N12 run on SrCaCu₂P₂ [P3̄m1], (112̄0) surface, 6.0 Å thin film finished: computed band gap = 0.57 eV
vdW-DF-C09 run on Cs₂NiBr₅ [I4mm], (100) surface, 11.3 Å thin film finished: computed band gap = 0.40 eV
HISS run on Mg₂Zn₃SSe₄ [Imm2], (010) surface, 8.1 Å thin film finished: computed band gap = 3.57 eV
DFT (PBEsol) run on PtNi₂, (010)-oriented slab, thickness ~11 Å, Co replacing the outermost Ni atoms finished: computed band gap = 0.00 eV
r2SCAN meta-GGA run on Fe₂CoNi₃ [P3̄m1] finished: computed band gap = 0.00 eV
DFT (PBEsol) run on LiAgC2 [P-6m2] finished: computed band gap = 1.10 eV
SCAN run on HfSe₅ [Cmcm], atomically thin sheet, 1L finished: computed band gap = 0.00 eV
HSE06 hybrid DFT run on Mg₂LaZn₂, (100)-oriented slab, approximately 9 Å thick, indexed in the ordered unit cell, with Sc on the outermost La sites finished: computed band gap = 0.00 eV